First-principles data

BaAlGaB2O7 (R3), -1.2% uniaxial strain along [11-20] | PBEsol (remark: without LO-TO splitting) | highest zone-center phonon frequency: 1285 cm-1